DFT results

ordered Ga0.2Al0.8Sb(100) slab (Imm2, No. 44), 4.4 Å film / GGA-PBEsol / calculated smallest direct gap 1.342 eV [experimental value: Ga0.2Al0.8Sb (alloy, F-43m): band gap 1.49 eV (300 K, cast ingot, p-type 8.6e17 to 2.8e18 cm-3, optical)]